{"compound": "Re₂Se₃Te", "space_group": "#156", "method": "rev-vdW-DF2", "ΔEf [eV/atom]": 0.00}
{"compound": "CoCu", "space_group": "#65", "method": "DFT-PBEsol", "atomic volume [Å³ per atom]": 11.0}
{"compound": "Al₂SbAs", "space_group": "#216", "method": "DFT (LDA)", "remark": "doubtful: it includes the strain energy of another functional's geometry", "configurational energy (P-4m2 ordering taken as zero) [meV atom⁻¹]": 6.653}
{"compound": "TaAl", "space_group": "#65", "method": "DFT-r2SCAN", "density of electronic states g(E) within roughly 0.2 eV on either side of the Fermi level [states/eV per atom]": 0.342, "mean carrier speed at the Fermi energy [10⁵ m/s]": 6.075, "Voigt–Reuss–Hill shear modulus [GPa]": 70.37, "isotropic Young's modulus in the Voigt–Reuss–Hill (VRH) scheme [GPa]": 185.2, "VRH Poisson's ratio": 0.316, "longitudinal wave speed cL in a polycrystal [km s⁻¹]": 5.007}